Computed values

GeMgN$_{4}$Sc$_{2}$ (I$\bar{4}$2m, No. 121) was studied in MACE-MPA-0 (machine-learned potential), where its mean atomic volume equals 13.5 Å³ per atom. rhombohedral Bi$_{2}$Te$_{3}$ (+0.8% [0001] uniaxial strain) was studied in GFN1-xTB (tight binding), where its strain energy equals 0.164 meV per atom and its uniaxial stress σ (positive in tension) equals 0.209 GPa.